formula; symmetry; system; theory; remark; result
B33 HfNi; Cmcm; r2SCAN structure, axes a < c < b; LAK; -; ballistic conductance per area (across the (111) plane) 0.578 ×10¹⁵ S/m²
YNiAl; P-62m; structure optimized with r2SCAN; HSE; -; "ballistic conductance per area (across the (0001) plane) 0.751 ×10¹⁵ S/m²; ballistic conductance per area (across the (10-10) plane) 0.455 ×10¹⁵ S/m²; ballistic conductance per area (across the (11-20) plane) 0.460 ×10¹⁵ S/m²; ballistic conductance per area (across the (10-11) plane) 0.733 ×10¹⁵ S/m²"
dicalcium nitride; R-3m; structure optimized with r2SCAN; r²SCAN; without dispersion, so weakly bound layers or chains may lie too far apart; "ballistic conductance per area (across the (0001) plane) 0.0748 ×10¹⁵ S/m²; ballistic conductance per area (across the (10-10) plane) 0.287 ×10¹⁵ S/m²; ballistic conductance per area (across the (11-20) plane) 0.290 ×10¹⁵ S/m²; ballistic conductance per area (across the (10-11) plane) 0.285 ×10¹⁵ S/m²"
Li3Ga2; R-3m; r2SCAN structure; GGA-PBEsol; -; "ballistic conductance per area (across the (0001) plane) 0.429 ×10¹⁵ S/m²; ballistic conductance per area (across the (10-10) plane) 0.502 ×10¹⁵ S/m²; ballistic conductance per area (across the (11-20) plane) 0.501 ×10¹⁵ S/m²; ballistic conductance per area (across the (10-11) plane) 0.487 ×10¹⁵ S/m²"
CaNiGe; P4/nmm; r2SCAN structure; LAK; -; "ballistic conductance per area (across the (001) plane) 0.339 ×10¹⁵ S/m²; ballistic conductance per area (across the (100) plane) 0.727 ×10¹⁵ S/m²; ballistic conductance per area (across the (110) plane) 0.731 ×10¹⁵ S/m²; ballistic conductance per area (across the (101) plane) 0.652 ×10¹⁵ S/m²; ballistic conductance per area (across the (111) plane) 0.683 ×10¹⁵ S/m²"
Sr2Bi3; Pnna; DFT structure at the r2SCAN level, a axis longest and c shortest; r²SCAN + spin-orbit coupling; without dispersion, so weakly bound layers or chains may lie too far apart; ballistic conductance per area (across the (111) plane) 0.169 ×10¹⁵ S/m²
La2InSi2; Pbam; r2SCAN-optimized geometry with lattice parameters c < a < b; LAK; -; "ballistic conductance per area (across the (001) plane) 0.340 ×10¹⁵ S/m²; ballistic conductance per area (across the (100) plane) 0.149 ×10¹⁵ S/m²; ballistic conductance per area (across the (010) plane) 0.183 ×10¹⁵ S/m²; ballistic conductance per area (across the (110) plane) 0.157 ×10¹⁵ S/m²; ballistic conductance per area (across the (101) plane) 0.301 ×10¹⁵ S/m²; ballistic conductance per area (across the (011) plane) 0.329 ×10¹⁵ S/m²"
La2Sn5; Cmmm; at the r2SCAN equilibrium geometry, lattice constants ordered a < c < b; LAK; -; ballistic conductance per area (across the (111) plane) 0.304 ×10¹⁵ S/m²
LaOsGe3; I4mm; structure optimized with r2SCAN; GGA-PBEsol; -; "ballistic conductance per area (across the (001) plane) 0.469 ×10¹⁵ S/m²; ballistic conductance per area (across the (100) plane) 0.319 ×10¹⁵ S/m²; ballistic conductance per area (across the (110) plane) 0.311 ×10¹⁵ S/m²; ballistic conductance per area (across the (101) plane) 0.356 ×10¹⁵ S/m²; ballistic conductance per area (across the (111) plane) 0.333 ×10¹⁵ S/m²"
LiIrSn4; I4/mcm; r2SCAN structure; r²SCAN + spin-orbit coupling; -; "ballistic conductance per area (across the (001) plane) 0.216 ×10¹⁵ S/m²; ballistic conductance per area (across the (100) plane) 0.101 ×10¹⁵ S/m²; ballistic conductance per area (across the (110) plane) 0.105 ×10¹⁵ S/m²; ballistic conductance per area (across the (101) plane) 0.150 ×10¹⁵ S/m²; ballistic conductance per area (across the (111) plane) 0.137 ×10¹⁵ S/m²"
NbPtGe; Pnma; relaxed using the r2SCAN functional, b the shortest axis and c the longest; LAK; -; ballistic conductance per area (across the (111) plane) 0.355 ×10¹⁵ S/m²
Mg5In2; Ibam; r2SCAN structure, axes c < a < b; r²SCAN; -; "ballistic conductance per area (across the (001) plane) 0.450 ×10¹⁵ S/m²; ballistic conductance per area (across the (100) plane) 0.451 ×10¹⁵ S/m²; ballistic conductance per area (across the (010) plane) 0.491 ×10¹⁵ S/m²; ballistic conductance per area (across the (110) plane) 0.474 ×10¹⁵ S/m²; ballistic conductance per area (across the (101) plane) 0.468 ×10¹⁵ S/m²; ballistic conductance per area (across the (011) plane) 0.456 ×10¹⁵ S/m²"
B33 nitinol; Cmcm; at the r2SCAN equilibrium geometry, lattice constants ordered a < c < b; HSE; -; "ballistic conductance per area (across the (001) plane) 0.341 ×10¹⁵ S/m²; ballistic conductance per area (across the (100) plane) 0.377 ×10¹⁵ S/m²; ballistic conductance per area (across the (010) plane) 0.283 ×10¹⁵ S/m²; ballistic conductance per area (across the (110) plane) 0.372 ×10¹⁵ S/m²; ballistic conductance per area (across the (101) plane) 0.392 ×10¹⁵ S/m²; ballistic conductance per area (across the (011) plane) 0.334 ×10¹⁵ S/m²"
CsCl-type RuGa; -; -; LAK; not checked against measurements; "ballistic conductance per area (across the (001) plane) 1.22 ×10¹⁵ S/m²; ballistic conductance per area (across the (110) plane) 1.29 ×10¹⁵ S/m²; ballistic conductance per area (across the (111) plane) 1.30 ×10¹⁵ S/m²; ballistic conductance per area (mean over all planes) 1.28 ×10¹⁵ S/m²"
Pd3Bi; Pmma; DFT structure at the r2SCAN level, a axis longest and c shortest; r²SCAN + spin-orbit coupling; -; ballistic conductance per area (across the (111) plane) 0.384 ×10¹⁵ S/m²
hexagonal close-packed thallium; -; structure optimized with r2SCAN; HSE; -; "ballistic conductance per area (across the (0001) plane) 0.799 ×10¹⁵ S/m²; ballistic conductance per area (across the (10-10) plane) 0.618 ×10¹⁵ S/m²; ballistic conductance per area (across the (11-20) plane) 0.585 ×10¹⁵ S/m²; ballistic conductance per area (across the (10-11) plane) 0.670 ×10¹⁵ S/m²"
Lu3Ge4; Cmcm; structure optimized with r2SCAN, axes chosen so that c > b > a; GGA-PBEsol; -; ballistic conductance per area (across the (111) plane) 0.316 ×10¹⁵ S/m²
Mo3CoB3; Cmcm; r2SCAN structure, axes a < b < c; HSE; -; "ballistic conductance per area (across the (001) plane) 0.477 ×10¹⁵ S/m²; ballistic conductance per area (across the (100) plane) 0.466 ×10¹⁵ S/m²; ballistic conductance per area (across the (010) plane) 0.332 ×10¹⁵ S/m²; ballistic conductance per area (across the (110) plane) 0.455 ×10¹⁵ S/m²; ballistic conductance per area (across the (101) plane) 0.468 ×10¹⁵ S/m²; ballistic conductance per area (across the (011) plane) 0.408 ×10¹⁵ S/m²"
LaAu; Cmcm; r2SCAN structure, axes a < c < b; r²SCAN + spin-orbit coupling; -; "ballistic conductance per area (across the (001) plane) 0.392 ×10¹⁵ S/m²; ballistic conductance per area (across the (100) plane) 0.425 ×10¹⁵ S/m²; ballistic conductance per area (across the (010) plane) 0.391 ×10¹⁵ S/m²; ballistic conductance per area (across the (110) plane) 0.433 ×10¹⁵ S/m²; ballistic conductance per area (across the (101) plane) 0.447 ×10¹⁵ S/m²; ballistic conductance per area (across the (011) plane) 0.392 ×10¹⁵ S/m²"
Li2BaSi; Pmmn; r2SCAN structure, axes a < c < b; GGA-PBEsol; -; "ballistic conductance per area (across the (001) plane) 0.0477 ×10¹⁵ S/m²; ballistic conductance per area (across the (100) plane) 0.0769 ×10¹⁵ S/m²; ballistic conductance per area (across the (010) plane) 0.0484 ×10¹⁵ S/m²; ballistic conductance per area (across the (110) plane) 0.0716 ×10¹⁵ S/m²; ballistic conductance per area (across the (101) plane) 0.0719 ×10¹⁵ S/m²; ballistic conductance per area (across the (011) plane) 0.0567 ×10¹⁵ S/m²"
fluorite-type lanthanum dihydride; -; structure optimized with r2SCAN; r²SCAN; -; "ballistic conductance per area (across the (001) plane) 0.414 ×10¹⁵ S/m²; ballistic conductance per area (across the (110) plane) 0.426 ×10¹⁵ S/m²; ballistic conductance per area (across the (111) plane) 0.451 ×10¹⁵ S/m²"
antiperovskite Y3AlC; -; structure optimized with r2SCAN; LAK; its Fermi surface is small, so slight doping could change this greatly; "ballistic conductance per area (across the (001) plane) 0.0395 ×10¹⁵ S/m²; ballistic conductance per area (across the (110) plane) 0.0360 ×10¹⁵ S/m²; ballistic conductance per area (across the (111) plane) 0.0365 ×10¹⁵ S/m²"
Li2AuTl; F-43m; structure optimized with r2SCAN; LAK; the lattice has imaginary phonons at 295 K in one or more functionals; "ballistic conductance per area (across the (001) plane) 0.706 ×10¹⁵ S/m²; ballistic conductance per area (across the (110) plane) 0.695 ×10¹⁵ S/m²; ballistic conductance per area (across the (111) plane) 0.709 ×10¹⁵ S/m²"
HfIr3B4; P63/m; r2SCAN structure; GGA-PBEsol; -; "ballistic conductance per area (across the (0001) plane) 0.528 ×10¹⁵ S/m²; ballistic conductance per area (across the (10-10) plane) 0.287 ×10¹⁵ S/m²; ballistic conductance per area (across the (11-20) plane) 0.286 ×10¹⁵ S/m²; ballistic conductance per area (across the (10-11) plane) 0.488 ×10¹⁵ S/m²"
CrB-type niobium monoboride; -; -; TASK; not checked against measurements; "ballistic conductance per area (across the (001) plane) 0.573 ×10¹⁵ S/m²; ballistic conductance per area (across the (100) plane) 0.449 ×10¹⁵ S/m²; ballistic conductance per area (across the (010) plane) 0.561 ×10¹⁵ S/m²; ballistic conductance per area (across the (110) plane) 0.464 ×10¹⁵ S/m²; ballistic conductance per area (across the (101) plane) 0.500 ×10¹⁵ S/m²; ballistic conductance per area (across the (011) plane) 0.573 ×10¹⁵ S/m²"
MoPt2Si3; Pmc2_1; at the r2SCAN equilibrium geometry, lattice constants ordered a < c < b; HSE; -; ballistic conductance per area (across the (111) plane) 0.342 ×10¹⁵ S/m²
Ba3Ge5; Cmcm; relaxed using the r2SCAN functional, b the shortest axis and c the longest; r²SCAN + spin-orbit coupling; -; "ballistic conductance per area (across the (001) plane) 0.208 ×10¹⁵ S/m²; ballistic conductance per area (across the (100) plane) 0.183 ×10¹⁵ S/m²; ballistic conductance per area (across the (010) plane) 0.181 ×10¹⁵ S/m²; ballistic conductance per area (across the (110) plane) 0.198 ×10¹⁵ S/m²; ballistic conductance per area (across the (101) plane) 0.207 ×10¹⁵ S/m²; ballistic conductance per area (across the (011) plane) 0.206 ×10¹⁵ S/m²"
BaRh3Pb6; Cmcm; r2SCAN-optimized geometry with lattice parameters c < a < b; LAK; -; ballistic conductance per area (across the (111) plane) 0.390 ×10¹⁵ S/m²
Ti4P3; I-43d; structure optimized with r2SCAN; GGA-PBEsol; -; "ballistic conductance per area (across the (001) plane) 0.459 ×10¹⁵ S/m²; ballistic conductance per area (across the (110) plane) 0.448 ×10¹⁵ S/m²; ballistic conductance per area (across the (111) plane) 0.465 ×10¹⁵ S/m²"
michenerite (BiPdTe); -; structure optimized with r2SCAN; r²SCAN; without dispersion, so weakly bound layers or chains may lie too far apart; "ballistic conductance per area (across the (001) plane) 0.362 ×10¹⁵ S/m²; ballistic conductance per area (across the (110) plane) 0.336 ×10¹⁵ S/m²; ballistic conductance per area (across the (111) plane) 0.340 ×10¹⁵ S/m²"
RhSn; P213; r2SCAN structure; r²SCAN; -; "ballistic conductance per area (across the (001) plane) 0.159 ×10¹⁵ S/m²; ballistic conductance per area (across the (110) plane) 0.160 ×10¹⁵ S/m²; ballistic conductance per area (across the (111) plane) 0.162 ×10¹⁵ S/m²"
Cs5Cd2Tl11; Amm2; at the r2SCAN equilibrium geometry, lattice constants ordered a < c < b; GGA-PBEsol; -; ballistic conductance per area (across the (111) plane) 0.196 ×10¹⁵ S/m²